Calculated properties

Compound; Symmetry; Functional; Remark; Result
GaY₄Ge₃; Pmm2; DFT (r2SCAN); -; "mean Bader charge (Y) 1.54 e; mean Bader charge (Ga) -1.36 e; mean Bader charge (Ge) -1.60 e"
IrSrO₃; C2/c; DFT (r2SCAN); elastically unstable; "elastic constant (C44) -15.5 GPa; elastic constant (C55) 48.9 GPa; elastic constant (C66) 31.5 GPa; elastic constant (C15) 12.6 GPa; elastic constant (C25) 7.5 GPa; elastic constant (C35) 4.5 GPa"
Rh₉MnNb₂; P4/mmm; DFT (r2SCAN); -; site moments (Mn) 3.85 μB
VFr₂Se₃; Cmcm; r²SCAN+rVV10; -; volume 34.9 Å³ per atom
ZrLa₂Se₅; Pnma; r²SCAN+rVV10; -; "mean Bader charge (La) 1.83 e; mean Bader charge (Zr) 2.03 e; mean Bader charge (Se) -1.14 e"
Mn6O11F; P1; r²SCAN+U; -; "hole mass (at 6° from [110]) 0.71 m_e; hole mass (at 4° from [1−10]) 7.8 m_e"
tritellurium dichloride; P2₁/c; r²SCAN+rVV10; -; mean electron mass 1.60 electron masses
Sc6BiSb5; C2/m; r²SCAN+rVV10; -; states at the Fermi level 0.15 per eV per atom